{"formula": "delta-AuSn", "case": "point defect Zn_{Au}, 1 in every 16 substituted", "xc": "SG4", "density of states within about 0.4 eV of the Fermi level [states/eV per atom]": 0.341}
{"formula": "(100)-oriented PtSi₂V₂ surface", "sg": "P4/mbm", "case": "t_film = 12.4 Å", "xc": "HSE", "density of states within about 0.2 eV of the Fermi level [states/eV per atom]": 0.267, "spin polarisation near the Fermi level [%]": -5.42, "largest spin moment on one atom [μB]": 2.283}
{"formula": "FePd₂Pt₂", "sg": "Cm", "xc": "GGA-PBEsol", "net magnetic moment [μB per atom]": 0.8}
{"formula": "ZnSe", "sg": "P42/mnm", "case": "(001) surface, 12.0 Å film", "experiment": "ZnSe (F-43m): surface energy 0.6 J/m² ((110) face, fracture energy, fracture experiments)", "xc": "Stillinger-Weber (force field)", "surface energy [J/m²]": 0.9}
{"formula": "Ti4Ru5Sn", "sg": "P4/mmm", "case": "(110) surface, 6.5 Å film", "xc": "r²SCAN", "surface energy [J/m²]": 2.4}
{"formula": "Ge₄Ni₄Pt₃", "sg": "P3m1", "case": "point defect Va_{Ni}× (next to 6 Ge, 3 Ni and 4 Pt), 33-atom cell, chemical potentials of the pure elements", "xc": "BEEF-vdW", "remark": "doubtful: it includes the strain energy of another functional's geometry", "formation energy [eV]": 0.2}
{"formula": "(112̄0)-oriented KO₃Ta surface", "sg": "R3̄", "case": "t_film = 10.9 Å", "xc": "TM", "electron affinity [eV]": 2.0}
{"formula": "SrNiGe3", "sg": "I4mm", "case": "(100) surface, 6.5 Å film", "xc": "HSE", "work function [eV]": 3.9}
{"formula": "MgZn5O6", "sg": "C2/m", "case": "neutral Mg-on-Zn antisite (site 1 of 3), 36-atom cell", "xc": "HSE", "mean outward shift of the defect site's first shell of neighbours [Å]": -0.021, "largest shift of a host atom [Å]": 0.027}
{"formula": "S₃SeZr₄", "sg": "C2", "xc": "r²SCAN", "onset of strong absorption (10 per μm) [eV]": 0.779, "reflectance at 589 nm [%]": 46.70, "refractive index at 589 nm": 3.315, "extinction coefficient at 589 nm": 2.502, "refractive index at 193 nm": 2.496, "extinction coefficient at 193 nm": 1.776}
{"formula": "K₃O₉PbTa₂", "sg": "P3̄m1", "case": "point defect Taᵢ×, supercell of 30 atoms", "xc": "TM", "density of states within about 0.4 eV of the Fermi level [states/eV per atom]": 0.081}
{"formula": "BiAlTe3", "sg": "P21/m", "case": "(001) surface, 21.4 Å film", "xc": "LDA", "remark": "doubtful: it includes the strain energy of another functional's geometry", "surface energy [J/m²]": 0.4}
{"formula": "(100)-oriented Br₄ITl₅ surface", "sg": "C2/m", "case": "t_film = 6.8 Å", "xc": "HSE", "surface energy [J/m²]": 0.2}
{"formula": "CdF₆Hf", "case": "(001)-oriented slab, around 8 angstroms thick, outermost fluorine swapped out for bromine", "xc": "r²SCAN", "calculated smallest direct gap [eV]": 3.705}
{"formula": "AgBr₃", "sg": "R3̄m", "xc": "r²SCAN", "lattice constant a [Å]": 4.231, "lattice constant c [Å]": 24.24, "density [g/cm³]": 4.607, "mean distance to the nearest neighbour [Å]": 2.640, "shortest distance between two atoms [Å]": 2.570}
{"formula": "Ca₂Mn₂O₂SSe", "sg": "P1", "xc": "r²SCAN+rVV10", "largest spin moment on one atom [μB]": 3.994}
{"formula": "CoCuTi₂", "sg": "Fm3̄m", "xc": "r²SCAN", "formation energy [eV per atom]": -0.2}
{"formula": "(010)-oriented In₂S₃ surface", "sg": "Fddd", "case": "t_film = 10.7 Å", "xc": "r²SCAN+D3(BJ)-ATM", "surface energy [J/m²]": 0.4}
{"formula": "Ag2Cu2TeO6", "sg": "C2/m", "case": "(010) surface, 13.2 Å film", "xc": "HSE", "remark": "not the ground state", "electron affinity [eV]": 3.9}
{"formula": "Ba₄Bi₄Ca₃Sr", "sg": "I4̄2m", "xc": "PET-OMat-S (machine-learned potential)", "transverse speed of sound in a polycrystal [km/s]": 1.525, "elastic Debye temperature [K]": 146.2}
{"formula": "O₆Ra₂SbSc", "sg": "Fm3̄m", "xc": "r²SCAN", "remark": "doubtful", "hole mass (harmonic mean over directions) [m_e]": 1.386}
{"formula": "Br₆KPb₂Tl", "sg": "R3", "case": "point defect Bi_{Pb} (site 1 of 2), 1 in every 6 substituted", "xc": "revTPSS", "net spin moment of the cell [μB]": 0.984, "largest spin moment on one atom [μB]": 0.405}
{"formula": "Br₅IMoRb₂", "sg": "I4mm", "xc": "r²SCAN+rVV10", "density of states within about 0.4 eV of the Fermi level [states/eV per atom]": 0.395, "spin polarisation near the Fermi level [%]": 96.27, "largest spin moment on one atom [μB]": 1.690}
{"formula": "BNb₂Ru₆", "sg": "Fm3̄m", "xc": "GGA-PBEsol", "formation energy [eV per atom]": -0.3}
{"formula": "Ti3Ir", "sg": "Fm-3m", "case": "(110) surface, 6.6 Å film", "xc": "r²SCAN", "density of states within about 0.2 eV of the Fermi level [states/eV per atom]": 1.418}
{"formula": "(001)-oriented AuBa₂O₄ surface", "sg": "I4/mmm", "case": "t_film = 12.9 Å", "xc": "r²SCAN", "mean distance to the nearest neighbour [Å]": 2.241, "distance between the film's outermost nuclei [Å]": 10.58, "shortest distance between two atoms [Å]": 2.031}
{"formula": "As₃Ba₂Pd₃", "sg": "Immm", "case": "point defect Va_{As}× (3-fold site), 32-atom cell, chemical potentials of the pure elements", "xc": "PET-MAD-S 1.6 (machine-learned potential)", "formation energy [eV]": 2.0}
{"formula": "Se₈TaZr₃", "case": "point defect P_{Se} (site 4 of 4) in a sheet, x_P = 12.5%", "xc": "WC", "density of states within about 0.4 eV of the Fermi level [states/eV per atom]": 0.194}
{"formula": "L12 SnNi3", "sg": "Pm-3m", "xc": "PET-OMat-S (machine-learned potential)", "shear modulus (Hill average) [GPa]": 74.62, "Young's modulus (Hill average) [GPa]": 194.2, "elastic constant C11 [GPa]": 234.9, "elastic constant C12 [GPa]": 126.4, "elastic constant C44 [GPa]": 92.37, "Poisson's ratio (Hill average)": 0.301}
{"formula": "titanite-type AlCaFO₄Si", "case": "point defect Ge_{Al}, 1 in every 6 substituted", "xc": "r²SCAN+rVV10", "net spin moment of the cell [μB]": 1, "largest spin moment on one atom [μB]": 0.302}
{"formula": "Ti3AuAl2", "sg": "P4/mmm", "case": "(110) surface, 4.0 Å film", "xc": "r²SCAN", "mean distance to the nearest neighbour [Å]": 2.746, "distance between the film's outermost nuclei [Å]": 1.923, "shortest distance between two atoms [Å]": 2.729}
{"formula": "BaAg6P2", "sg": "P4/mmm", "case": "K substituting for Ba, 1 in 4", "xc": "HSE", "density of states within about 0.4 eV of the Fermi level [states/eV per atom]": 0.236}